DFT results

crystal; symmetry; functional; bulk modulus [GPa]
rhombohedral Na₃TaSeS₃; R3c, No. 161; r2SCAN+rVV10; 24